Calculated properties

Formula, Method, Remark, "SD across sites of the lowest single-hop Ea (2 M–H → M–H + OH, charge state 0) [eV]", Standard deviation across sites of the lowest single-step barrier for H2 formation from two metal-bound H atoms in charge state 0 [eV]
O vacancy occupied by two H in amorphous In-Ga oxide with In:Ga = 1:2, DD-PBE0, a learned potential made the glass; not checked against measurements; only 4 of 8 sites gave a value; a larger cell would probably lower r2SCAN's barrier at some sites, 0.24, 0.52